Calculated properties

Calculations on CoFe$_4$Sb$_4$ (I4/m, No. 87) with GGA-PBEsol (remark: doubtful: the cell and its end members may not have kept one structure) yield a ΔH$_{mix}$ relative to Fe$_5$Sb$_4$ (I4/m) and Co$_5$Sb$_4$ (I4/m) of 31.63 meV/atom.